formula; system; functional; remark; result
clean Si(001) 2×1; reaction Si3H8(g) → Si3H7* + H* (dissociative adsorption) at neighbouring atoms of two dimers in one row (bare Si and bare Si), 2.36 nm² supercell; r2SCAN+rVV10; "this method missed its lab check on barriers; other bonds change too"; E_a,rev 3.35 eV
gaseous PbBr2; name: lead dibromide; ωB97X-D3(BJ); -; "distance between the central Pb atom and a coordinating Br atom 2.573 Å; Br–Pb–Br angle 99 deg"